Calculated properties

- rearranged form of bare monoclinic HfO2(001), after replacing 2.8 O per nm² by S, reaction O(surface) + 1/2 S2(g) → S(surface) + 1/2 O2(g), 1.05 nm² cell: HSE06//r²SCAN+rVV10 (remark: not checked against measurements) mean energy change of the reaction on going from zero to this coverage 1.44 eV
- clean p(2×2)-reconstructed Ge(100) surface with asymmetric (buckled) dimers after uptake of 6.3 Br atoms/nm², reaction Br(g) → Br(surface), periodic surface cell, 1.28 nm² in area: HSE06//r²SCAN+rVV10 (remark: r2SCAN+rVV10 missed its lab check on metals) mean energy change of the reaction on going from zero to this coverage -2.91 eV
- O-modified Cl:Si0.5Ge0.5(100)-(2×1) (0.8 O adsorbed per nm², initially one Cl per dimer atom), reaction H2O(g) → O(surface) + H2(g), periodic surface cell, 1.23 nm² in area: rev-vdW-DF2//r²SCAN+rVV10 (remark: r2SCAN+rVV10 missed its lab check on metals; a rebuilt layer, which a real surface needn't reach; one random arrangement of the alloy) mean energy change of the reaction on going from zero to this coverage -1.08 eV
- silicon (110), monolayer hydrogen-terminated (one H per top Si atom), after 7.2 H per nm² are replaced by fluorine, reaction H(surface) + 1/2 F2(g) → F(surface) + 1/2 H2(g), periodic surface cell, 1.25 nm² in area: RPBE//r²SCAN+rVV10 (remark: r2SCAN+rVV10 missed its lab check on metals) mean energy change of the reaction on going from zero to this coverage -3.48 eV
- rearranged form of bare β-Si3N4(0001), after replacing 2 N by 3 O at 0.7 places per nm², reaction 2 N(surface) + 3 H2O(g) → 3 O(surface) + 2 NH3(g), 1.50 nm² cell: RPBE//r²SCAN+rVV10 (remark: not checked against measurements; its edge-sharing tetrahedra may be unusually reactive) mean energy change of the reaction on going from zero to this coverage -4.10 eV
- initially bare Ir(111), after adsorbing 7.9 H per nm², reaction H(g) → H(surface), 0.76 nm² cell: rev-vdW-DF2//r²SCAN+rVV10 (remark: r2SCAN+rVV10 missed its lab check) mean energy change of the reaction on going from zero to this coverage -2.88 eV
- initially bare Al(111), after adsorbing 7.3 Cl per nm², reaction Cl(g) → Cl(surface), 0.83 nm² cell: RPBE//r²SCAN+rVV10 (remark: r2SCAN+rVV10 missed its lab check; a rebuilt layer, which a real surface needn't reach) mean energy change of the reaction on going from zero to this coverage -3.19 eV
- hydroxylated MgO(111) (13.1 bridging OH/nm²) after OH → Cl exchange at 13.1 sites per nm², reaction OH(surface) + HCl(g) → Cl(surface) + H2O(g), periodic surface cell, 0.92 nm² in area: r²SCAN+rVV10 (remark: not checked against measurements; a rebuilt layer, which a real surface needn't reach) mean energy change of the reaction on going from zero to this coverage 0.35 eV, avg. reaction energy, initial coverage 9.8 nm⁻², final coverage as stated 0.18 eV
- reorganized amorphous SiO2 surface with OH termination after HCl adsorption to a coverage of 1.4 nm⁻², reaction HCl(g) → HCl(surface, split or whole), periodic surface cell, 1.45 nm² in area: r²SCAN+rVV10 (remark: not checked against measurements; a rebuilt layer, which a real surface needn't reach; one patch of a glass that a learned potential made) mean energy change of the reaction on going from zero to this coverage -0.69 eV, avg. reaction energy, initial coverage 0.7 nm⁻², final coverage as stated -0.88 eV
- initially bare monoclinic ZrO2(-111), after replacing 5.3 O per nm² by 2 Br each, reaction O(surface) + Br2(g) → 2 Br(surface) + 1/2 O2(g), 1.33 nm² cell: RPBE//r²SCAN+rVV10 (remark: not checked against measurements; a rebuilt layer, which a real surface needn't reach) mean energy change of the reaction on going from zero to this coverage 1.22 eV
- hydroxylated (001) surface of anatase TiO2, carrying 4.7 terminal OH per nm², with 6.2 HCl per nm² adsorbed, reaction HCl(g) → HCl(surface, split or whole), periodic surface cell, 1.28 nm² in area: rev-vdW-DF2//r²SCAN+rVV10 (remark: not checked against measurements) mean energy change of the reaction on going from zero to this coverage -0.75 eV, avg. reaction energy, initial coverage 4.7 nm⁻², final coverage as stated -0.35 eV
- Br-covered TiN(100) at a coverage of 11.2 Br atoms/nm², starting from the clean surface, reaction 1/2 Br2(g) → Br(surface), periodic surface cell, 0.71 nm² in area: RPBE//r²SCAN+rVV10 (remark: not checked against measurements; a rebuilt layer, which a real surface needn't reach) mean energy change of the reaction on going from zero to this coverage -1.05 eV, avg. reaction energy, initial coverage 8.4 nm⁻², final coverage as stated -0.84 eV